Computed values

ZrCp2Cl2 adsorbed on α-cristobalite SiO2(101) with 4.9 single silanols per nm², 0.61 intact molecules per nm² / rev-vdW-DF2//r2SCAN+rVV10 (remark: the same calculation in r2SCAN+rVV10 missed its lab check) / adsorption energy E_ads (negative = exothermic) -0.80 eV
SiH2(NEt2)2 adsorbed on Si(111), with one H on each top Si atom, 0.65 intact molecules per nm² / r2SCAN+rVV10 (remark: not checked against measurements) / adsorption energy E_ads (negative = exothermic) -0.52 eV